Calculated properties

r2SCAN+rVV10 run on a parallel bilayer of GaSe-type AlTe in AbbA AbbA stacking, sites lettered from the bottom, anions in capitals (remark: not checked against measurements) finished: E − E(AbbA BccB) = 74.58 meV per unit cell, interlayer gap Δz between the interfacial atomic planes = 4.355 Å